DFT results

AlPt (C2/m); HSE06 (remark: doubtful: it includes the strain energy of another functional's geometry); relative energy vs. the P213 polymorph: 75.85 meV atom⁻¹